Formula; Space group; Functional; Result
La6Al6Sn36Sb11; #164; r2SCAN; "calculated density 5.48 g/cm3; formation energy with respect to competing phases 29 meV/atom; cohesive energy (E_coh) 3.56 eV/atom; density of states at the Fermi level 0.10 per eV per atom"
Cd2SnGe2Te3Se2; P3m1; r2SCAN; "calculated density 5.76 g/cm3; formation energy with respect to competing phases 55 meV/atom; cohesive energy (E_coh) 2.83 eV/atom"